## Ni₂VAl [#225], after r2SCAN structural relaxation
r2SCAN + Boltzmann transport with a constant mean free path results
remark: not checked against measurements; the lattice has imaginary phonons at 295 K in one or more functionals
three-axis average of the transverse orbital MR at a field-mean free path product of 100 T nm: 0.60 %
three-axis average of the transverse orbital MR at a field-mean free path product of 1000 T nm: 33 %
orbital magnetoresistance with field parallel to current (average of three axes, B times mean free path = 100 T nm): 0.24 %
orbital magnetoresistance with field parallel to current (average of three axes, B times mean free path = 1000 T nm): 5.0 %

## LaMgGa [P-62m], r2SCAN structure
HSE06 + Boltzmann transport with a constant mean free path results
remark: not checked against measurements; its Fermi surface is small, so slight doping could change this greatly
three-axis average of the transverse orbital MR at a field-mean free path product of 100 T nm: 5.5 %
three-axis average of the transverse orbital MR at a field-mean free path product of 1000 T nm: 220 %
orbital magnetoresistance with field parallel to current (average of three axes, B times mean free path = 100 T nm): 1.6 %
orbital magnetoresistance with field parallel to current (average of three axes, B times mean free path = 1000 T nm): 18 %

## CaPdPb [#62], r²SCAN meta-GGA geometry, axes labelled c, a, b from longest to shortest
r2SCAN + Boltzmann transport with a constant mean free path results
remark: not checked against measurements
three-axis average of the transverse orbital MR at a field-mean free path product of 100 T nm: 2.3 %
three-axis average of the transverse orbital MR at a field-mean free path product of 1000 T nm: 46 %
orbital magnetoresistance with field parallel to current (average of three axes, B times mean free path = 100 T nm): 0.80 %
orbital magnetoresistance with field parallel to current (average of three axes, B times mean free path = 1000 T nm): 15 %

## Li₈Pb₃ [#166], after r2SCAN structural relaxation
PBEsol + Boltzmann transport with a constant mean free path results
remark: not checked against measurements
three-axis average of the transverse orbital MR at a field-mean free path product of 100 T nm: 2.1 %
three-axis average of the transverse orbital MR at a field-mean free path product of 1000 T nm: 54 %
orbital magnetoresistance with field parallel to current (average of three axes, B times mean free path = 100 T nm): 0.70 %
orbital magnetoresistance with field parallel to current (average of three axes, B times mean free path = 1000 T nm): 24 %